Simulation summary

Zn2NI (Pnma)
functional: r2SCAN+rVV10
energy of formation: -0.35 eV/atom

CoFeNi<sub>2</sub> (P4/mmm, tetragonal)
functional: r²SCAN
largest atomic moment: 3.04 μB
magnetisation: 1.60 T
size of the spin polarisation at Fermi level: 54 %
lead of parallel spins over the best other order: 127 meV per magnetic atom

melilite-type Be<sub>2</sub>O<sub>7</sub>SiY<sub>2</sub>
functional: HSE06
calculated least direct gap: 7.01 eV
calculated band gap with spin-orbit coupling: 6.99 eV

MgTa2Pd9 (I4/mmm)
functional: r²SCAN
volume: 15.3 Å³/atom